Crystal, Space group, System, Functional, Remark, Result
YAt3, "C2/m, monoclinic", -, r2SCAN+rVV10, -, E_above_hull 0.0 meV per atom; volumetric mass density 6.57 g cm⁻³; formation enthalpy with spin-orbit coupling -1.180 eV/atom
double perovskite NdSr2SbO6, -, "(10-1) facet, O termination above O and O", r²SCAN, -, surface energy σ 1.19 J/m2
AlPt2Ti2Sb, "I-42d, tetragonal", "(001) facet, Ti2AlSb termination above 2 Pt, from the bulk band edges", HSE06, -, electron affinity χ 3.25 eV
stannite SnZnCu2S4, -, "point defect V_{Cu} (q = 0), at the Cu-rich extreme", r²SCAN, -, energy of formation 0.62 eV
In2Se2S, "C2/m, monoclinic", "point defect Se_{In}, 4i site at (0.12, 0, 0.44)", r2SCAN+rVV10 with HSE06 band edges, "The perfect crystal gains by a distortion that a defect or a carrier set off in another calculation, so it is probably unstable at 0 K, and these numbers are for the undistorted form", number of singly occupied orbitals in the +1 charge state 0.00; number of singly occupied orbitals in the 0 charge state 1; number of singly occupied orbitals in the -1 charge state 0.00
WTa3, "Immm, orthorhombic", "(101) facet, half a plane of W termination above Ta", r²SCAN, -, surface energy σ 3.17 J/m2
Er3CuSnS7, P63, "(10-10) surface, ending in S over S and Er, from the bulk band edges", HSE06, 4f levels left out, valence band maximum below the vacuum level 6.20 eV
CaBa2F6, "Immm, orthorhombic", "(001) facet, Ba termination above 2 F", r²SCAN, -, "surface relaxation Δz of the outer Ba atoms (relative to the slab center, outward positive) -0.11 Å"
Ba2P2Se6, "P2_1/c, monoclinic", "point defect As_{Se}, 4e position (0.33, 0.52, 0.26), grown under conditions most conducive to this defect", r2SCAN+rVV10 with HSE06 band edges, -, E_form (EF at midgap) 1.14 eV
Ca7LiGe3H3, "Pnma, orthorhombic", "point defect Pm_{Ca}, position 8d, fractional coordinates 0.18, 0.12, 0.55, growth limit with the lowest E_form for this defect", r2SCAN with HSE06 band edges, -, E_form (EF at midgap) 0.16 eV
SnBiBS4, "P2_1, monoclinic", point defect Be_{B}, r2SCAN+rVV10 with HSE06 band edges, further charges may be stable, E(+/-) - E_VBM 0.45 eV; E_CBM - E(+/-) 1.60 eV
beta-NaFeO2-type ZnGeN2, -, "point defect V_{N}, Wyckoff position 4a (0.1, 0.14, 0.39)", HSE06, further charges may be stable, E(3+/+) - E_VBM 0.21 eV; E_CBM - E(3+/+) 3.04 eV; E(+/0) - E_VBM 2.68 eV; E_CBM - E(+/0) 0.57 eV; E(0/-) - E_VBM 3.06 eV; E_CBM - E(0/-) 0.19 eV